DFT results

crystal	space group	case	theory	remark	result
N1 Ni1 Si1 Y1	-	(100) thin film, thickness t ≈ 7 Å (ordered-cell indices)	DFT-PBEsol	-	near-Fermi-level density of states (DOS, window half-width ≈ 0.2 eV) 0.564 states/eV per atom
Ir3 Y2 Zn1	R-3m, no. 166	Rh incorporated on the Ir sublattice, substituted fraction x = 1/12	DFT (LDA)	doubtful: it includes the strain energy of another functional's geometry	ΔE<sub>sub</sub> 0.0 eV
Cu3 La3 Ni1	C2/m, no. 12	-	SOGGA	doubtful: it includes the strain energy of another functional's geometry	formation energy from the elements -0.1 eV atom⁻¹
Mn1 O2 S2 Sr2 Zn1	Cm, no. 8	Ga incorporated on the Zn sublattice, substituted fraction x = 1/4	DFT-HSE06	doubtful	calculated largest spacing between adjacent energy levels near the Fermi level 1.674 eV; total magnetic moment per cell 0.500 μ_B; max. atomic spin moment m<sub>s</sub> 4.392 μ_B